First-principles data

Q: What does r2SCAN ΔSCF on HSE06 geometries give for an O atom (bonded to 1 Al at 1.81 Å, 1 Ga at 1.92 Å and 2 Zn at 1.96 to 2.26 Å; 2.8 Å from the defect's centre; 0.3 Å into the amorphous Al2O3 from the interface) at an O vacancy with added N (charge -1; 0.9 Å into the amorphous InGaZn4O7 from the interface) in a stack of amorphous Al$_{2}$O$_{3}$ on an amorphous InGaZn$_{4}$O$_{7}$ substrate (remark: atoms' shifts narrowly missed their lab check; one small model of the interface)?
A: The ΔE$_{B}$(O 1s) referenced to the average line position inside the a-Al$_{2}$O$_{3}$ layer without the defect is -0.55 eV.

Task: estimate the LAK result for N substituting for O in a Mo(110)/monoclinic HfO$_{2}$(010)/Mo(110) stack (in monoclinic HfO$_{2}$, 4.4 Å from the outermost electrode layer at interface 1, site with 3 Hf nearest neighbours, areal density 9.4×10¹³ cm⁻²) (remark: one site in one model; not checked against measurements).
Answer: formation energy with the electron reservoir at the electrode Fermi level and N$_{2}$ and O$_{2}$ molecules as the atomic reservoirs 3.49 eV

Q: What does r²SCAN give for an amorphous oxide with a metal composition of In:Ga:Zn = 1:3:6 (no defects) (remark: such values missed their lab check; a learned potential made the glass)?
A: The ¹⁷O C_Q magnitude averaged over sites and over 8 quenched models is 3.58 MHz, the site-averaged absolute NQCC (C_Q) of O-17, minimum among 8 quenched structures is 3.25 MHz, the maximum over 8 quenched structures of the average absolute quadrupolar coupling C_Q for ¹⁷O is 3.85 MHz, the 1σ quench-to-quench scatter of the mean absolute C_Q of ¹⁷O (8 quenched samples) is 0.21 MHz, the average absolute ⁶⁷Zn quadrupole coupling constant C_Q over 8 quenched models is 22.3 MHz and the minimum mean magnitude of the ⁶⁷Zn nuclear quadrupole coupling constant C_Q over 8 quenched samples is 20.5 MHz.

Q: What does ωB97M-V/SMD//B3LYP-D4 give for the aqueous cleavage of the Ge-O bond of Ge(OH)3-OGe(OH)3 (a cluster model of GeO2) by water (4 further explicit waters, in pure water, associative path) (remark: this method missed its lab check)?
A: The electronic part (gas phase) of the Gibbs activation barrier at 25 °C is -51.4 kJ mol⁻¹, the solvation contribution to the Gibbs free energy of activation (implicit solvent, 25 °C) is 14.1 kJ mol⁻¹, the ZPE correction to the activation free energy at 25 °C is 22.7 kJ mol⁻¹, the thermal correction to ΔH‡ at 25 °C (ZPE not included) is -10.7 kJ mol⁻¹ and the activation entropy term −TΔS‡ at 25 °C is 76.9 kJ mol⁻¹.

Q: What does HSE06 ΔSCF on r2SCAN+rVV10 geometries give for an S atom (in SH; bonded to H, and to 2 In of the surface) of reacted H2S (split into SH (on In) and H (on O)) on bare bixbyite In2O3(111) (coverage 0.56 per nm²) (remark: not checked against measurements; other products may be lower)?
A: The XPS chemical shift of S 2p3/2 vs. S bonded to 2 H in H$_{2}$S(g) is -2.85 eV.

Task: estimate the PBEsol on HSE06 geometries result for a Fe$_\text{Ga}$-Zn$_\text{Ga}$ pair in gallium(III) nitride (charge 0, spin 2, about C1 symmetry, nucleus: Zn with 4 N at 1.99 to 2.13 Å, part of the defect, 3.19 Å from the atom with the most spin) (remark: the isotropic part lacks core polarization).
Answer: ⁶⁷Zn Fermi contact parameter a 2.61 MHz and ⁶⁷Zn anisotropic hyperfine constant b (A∥ = a + 2b) 0.17 MHz

Task: estimate the optB86b-vdW result for a bilayer of GaSe-type Ga2SSe (Se-Ga-Ga-S from the bottom) on HfS2 in AbC BccB stacking (stacking written from the bottom layer up, anion sites capitalized, lattice mismatch fully accommodated by strain) (remark: not checked against measurements).
Answer: electrostatic potential step Δφ across the slab (vacuum above minus below) -217.6 mV, wavenumber of the rigid-layer shear mode 11.8 1/cm and interlayer breathing mode frequency in the rigid-layer approximation 29.0 1/cm

Task: estimate the HSE06 on r2SCAN geometries result for Tl-substituted Si$_{3}$Ge (P-4m2, 6.25% of Ge atoms replaced, dopant density 7.5×10²⁰ cm⁻³) (ordered alloy supercell, periodic charge-neutral doping, pristine r2SCAN lattice constants, SOC not included) (remark: not checked against measurements).
Answer: number of free holes contributed by each dopant atom 1 and theoretical host E$_{g}$ without dopants 0.908 eV

Q: What does HSE06 give for an Al atom (bonded to 3 O at 1.86 to 1.90 Å and 1 Zr at 3.03 Å; 1.7 Å from the defect's centre; 1.7 Å into the amorphous Al2O3 from the interface) at an O vacancy (charge -1; spin moment 1 μB; 0.1 Å into the amorphous Al2O3 from the interface) in a stack of amorphous ZrO$_{2}$ on an amorphous Al$_{2}$O$_{3}$ substrate (remark: one small model of the interface)?
A: The IAO atomic charge of aluminum in the electronic ground state is 0.67 e.

Task: estimate the r2SCAN with semicore states result for an O atom (bonded to 3 Ga at 1.85 to 2.08 Å) in amorphous Ga-Zn oxide (Ga:Zn = 5:1) (defect-free, quenched sample 4) (remark: such values missed their lab check; a learned potential made the glass; the sign means little, as η is near 1).
Answer: nuclear quadrupole coupling constant C_Q of ¹⁷O 4.44 MHz

Task: estimate the RPBE//rev-vdW-DF2 result for SiH2Cl2 adsorbed on Si-terminated Mo3Si(110) precovered with 17.7 Mo per nm² (1.35 nm² cell) (remark: the same calculation in rev-vdW-DF2 missed its lab check on clean surfaces; an adsorbed state may be short-lived; it may split as it lands; it binds differently on the clean surface).
Answer: shift in adsorption energy vs. the clean surface (positive if weaker) 0.55 eV

Task: estimate the ωB97M-V/SMD//B3LYP-D4 result for the aqueous cleavage of the Si-Cl bond of Si(SiH3)3-Cl (a cluster model of silicon after a halogen's etch) by HO2⁻ (keeping its O-O bond) (3 further explicit waters, etchant at 1 mol/L, associative path) (remark: this method missed its lab check; no saddle was found, so a constrained structure stands in for it).
Answer: free energy of the Si–O bond-forming transition state TS1 relative to the isolated reactants at 25 °C 15.7 kJ mol⁻¹

Q: What does PBEsol on rescaled r2SCAN geometries give for P$_\text{i}$ in titanium in P6$_{3}$/mmc (preferred site, P with 6 Ti nearest neighbors, PH$_{3}$ as P source and H$_{2}$ as by-product) (remark: not checked against measurements)?
A: The energy of solution ΔE$_{sol}$ (ZPE not included) is -1.05 eV and the ZPE-corrected solution energy (ZPE from r2SCAN) is -1.21 eV.

Q: What does HSE06 on r2SCAN geometries give for an O atom (bonded to 1 In and 2 Ga; to 2 In and 2 Ga without the defect; 1.73 Å from the defect) at interstitial H (charge +1; as a hydroxyl; nearest metals In at 2.4 Å, In at 2.6 Å, In at 2.7 Å, Ga at 2.8 Å and Ga at 2.8 Å) in amorphous oxide with a metal composition of In:Ga:Zn = 4:1:1 (remark: such values missed their lab check; a learned potential made the glass; includes a lasting rearrangement of the glass)?
A: The nuclear quadrupole coupling constant C_Q of ¹⁷O is 4.41 MHz.

Task: estimate the r2SCAN + transition-state theory with r2SCAN vibrations result for molybdenum disilicide in I4/mmm (ideal stoichiometry) (remark: this method missed its lab check on diffusion in compounds; may not be converged with the cell's size; a lower path may exist).
Answer: activation energy for net-transport (non-tracer) diffusion of Si along the c axis at 300 °C 3.68 eV, log10 D_Si (cm²/s) at 100 °C, ∥ c, net transport, not tracer -50.1, log10 D_Si (cm²/s) at 300 °C, ∥ c, net transport, not tracer -32.8, log10 D_Si (cm²/s) at 400 °C, ∥ c, net transport, not tracer -28.0, frequency factor D$_{0}$ for net transport of silicon along c, as distinct from tracer diffusion 0.4 cm²/s and activation volume ΔV* of the net-transport diffusion coefficient of Si along c (not the tracer coefficient) 1.11 atomic volumes

Q: What does PBE0-D3(BJ)//ωB97X-D3(BJ) give for the product complex of the gas-phase protolysis Al(CH3CH(CH3)O)(CH3)2 + CH3SH → Al(CH3S)(CH3)2 + CH3CH(CH3)OH (singlet) (remark: not checked against measurements)?
A: The enthalpy relative to the separated reactants at 298 K is -64.9 kJ mol⁻¹.